Formula & Symmetry & System & Functional & Remark & Result & observed \\
\hline
NbRuSi & F-43m, No. 216 & - & PBEsol & - & mean atomic volume 16.7 Å³/atom & - \\
B20 CoGe & - & - & PBEsol & - & relative energy E$_{rel}$ (reference: C2/m structure) -7.18 meV per atom & - \\
hcp Ti & - & - & r2SCAN & - & D(E) averaged from about 0.2 eV below to about 0.2 eV above E$_{F}$ 0.867 states/eV per atom; Fermi-surface average of v$_{F}$ 3.250 10⁵ m/s & - \\
ZrTi3Si8 & Pmm2 & - & PBEsol & - & ΔH$_{f}$ -0.69 eV atom⁻¹ & - \\
ordered W$_{0.5}$Mo$_{0.5}$O$_{3}$ & P4mm, No. 99 & - & PET-MAD-S 1.6 (machine-learned potential) & - & mean atomic volume 14.1 Å³/atom & - \\
HfCrN$_{2}$ & P4/mmm, No. 123 & - & PBE & - & D(E) averaged from about 0.2 eV below to about 0.2 eV above E$_{F}$ 0.330 states/eV per atom; Fermi-surface average of v$_{F}$ 6.089 10⁵ m/s; spin polarization near the Fermi level 15.02 %; largest on-site spin moment 2.406 Bohr magnetons & - \\
WMoN2 & Pmm2 & +2% uniaxial strain along [100] & LDA & doubtful: the average over energy may be far from the value at the Fermi level itself, and can even change the other way & D(E) averaged from about 0.2 eV below to about 0.2 eV above E$_{F}$ 0.535 states/eV per atom & - \\
ordered Mg$_{0.5}$Zn$_{0.5}$O & P3m1, No. 156 & under uniaxial strain of +2.4% in the [0001] direction & LDA & - & energy relative to the unstrained structure 2.477 meV per atom; uniaxial tensile stress (negative in compression) 3.146 GPa & - \\
ZnSiO$_{3}$ & R32, No. 155 & - & LDA & - & electron effective mass m* 0.34 m0 & - \\
PtNi$_{3}$SiGe$_{3}$ & Pm, No. 6 & (001)-plane biaxial strain: -1.2% & PBEsol & - & D(E) averaged from about 0.2 eV below to about 0.2 eV above E$_{F}$ 0.348 states/eV per atom; energy relative to the unstrained structure 3.174 meV per atom; mean in-plane normal stress in the tension-positive convention -2.972 GPa & - \\
Ru$_{2}$CoSn & P4$_{2}$/mmc, No. 131 & - & optB88-vdW & - & calculated energy band gap 0.00 eV & - \\
Cu$_{2}$ScGaO$_{4}$ & P-3m1, No. 164 & - & LDA & without LO-TO splitting & highest optical phonon frequency at Γ 766 cm^-1 & - \\
IrPtNi2Si4 & Pm & - & PBEsol & - & D(E) averaged from about 0.2 eV below to about 0.2 eV above E$_{F}$ 0.268 states/eV per atom & - \\
YAu2 & I4/mmm & - & MS2 & - & D(E) averaged from about 0.2 eV below to about 0.2 eV above E$_{F}$ 0.358 states/eV per atom; Fermi-surface average of v$_{F}$ 6.436 10⁵ m/s & - \\
ScInSi2O7 & C2 & at 6 GPa & SevenNet-0 (machine-learned potential) & - & mean atomic volume 11.7 Å³/atom & - \\
GeSe$_{2}$ & I-42d, No. 122 & uniaxial ε_[001] = +4.5%, ε$_{⊥}$ = 0 & PBE & - & energy relative to the unstrained structure 4.509 meV per atom; uniaxial tensile stress (negative in compression) 1.328 GPa & - \\
Te3Cl2 & P21/c & - & HSE06@PBE & - & calculated energy band gap 1.86 eV & optical gap 1.3 eV (powder, diffuse reflectance) \\
SnGeCO & R3m, No. 160 & - & PBE & - & mean atomic volume 15.4 Å³/atom & - \\
La$_{3}$Al & Pm-3m, No. 221 & - & PBE & - & mass density 5.950 g/cm^3; mean nearest-neighbor separation 3.524 Å; lattice parameter along the a axis 4.984 Å; ⟨d$_{NN}$⟩ (Al site, 12-fold coordination) 3.524 Å & density 5.576 g/cm³ (cubic, X-ray density), a = 5.093 Å (Cu3Au type) \\
L21 ScAg$_{2}$In & - & - & revPBE & - & D(E) averaged from about 0.2 eV below to about 0.2 eV above E$_{F}$ 0.409 states/eV per atom; Fermi-surface average of v$_{F}$ 6.074 10⁵ m/s & - \\
TiNbN$_{2}$ & P4/mmm, No. 123 & uniaxial ε_[001] = +1.6%, ε$_{⊥}$ = 0 & MACE-MPA-0 (machine-learned potential) & - & energy relative to the unstrained structure 4.362 meV per atom; uniaxial tensile stress (negative in compression) 8.157 GPa & - \\
LiRhIn$_{2}$ & Fm-3m, No. 225 & - & PBE & - & mass density 8.109 g/cm^3; mean nearest-neighbor separation 2.826 Å; lattice parameter along the a axis 6.527 Å; ⟨d$_{NN}$⟩ (In site, 8-fold coordination) 2.826 Å & - \\
ordered Sc$_{0.625}$Al$_{0.375}$N & R-3m, No. 166 & - & PBEsol & - & mean atomic volume 10.1 Å³/atom & - \\
Cd$_{6}$ZnSTe$_{6}$ & Cm, No. 8 & - & PET-OMat-S+D3(BJ) (machine-learned potential) & - & mean atomic volume 32.1 Å³/atom & - \\
ordered CdSe$_{0.25}$Te$_{0.75}$ & Cc, No. 9 & - & PET-OMat-S (machine-learned potential) & - & mean atomic volume 34.7 Å³/atom & - \\
GeTiO$_{4}$ & P312, No. 149 & (0001)-plane biaxial strain: -1% & r2SCAN & - & lattice parameter along the a axis 5.518 Å; c lattice constant 9.445 Å; mass density 2.460 g/cm^3; mean nearest-neighbor separation 1.752 Å; shortest Ge nearest-neighbour distance 1.721 Å; maximum first-shell bond length around germanium 1.740 Å & - \\
MnTi$_{2}$P$_{2}$O$_{10}$ & Fdd2, No. 43 & - & PBE+U & - & ΔH$_{f}$ -2.91 eV atom⁻¹ & - \\
TiNbAlC & P-6m2, No. 187 & - & PET-OMAD-S (machine-learned potential) & without LO-TO splitting & highest optical phonon frequency at Γ 659 cm^-1 & - \\
tetragonal rutile VO$_{2}$ & - & - & PBEsol & - & D(E) averaged from about 0.2 eV below to about 0.2 eV above E$_{F}$ 0.768 states/eV per atom & - \\
TiSiC$_{2}$ & R3m, No. 160 & - & r2SCAN & - & electron effective mass m* 0.83 m0 & - \\
Al$_{2}$NP & P3m1, No. 156 & - & HSE06 & - & calculated direct gap E$_{g}$,dir 0.236 eV & - \\
Co$_{2}$B & I4/mcm, No. 140 & (001)-plane biaxial strain: +1.5% & PBE & - & lattice parameter along the a axis 5.023 Å; c lattice constant 4.184 Å; mass density 8.096 g/cm^3; mean nearest-neighbor separation 2.127 Å; shortest B nearest-neighbour distance 2.092 Å; maximum first-shell bond length around boron 2.145 Å & unstrained Co2B (I4/mcm): density 8100 kg/m³, or 8.1 g/cm³; unstrained Co2B (tetragonal, I4/mcm): a = 5.015, c = 4.22 Å \\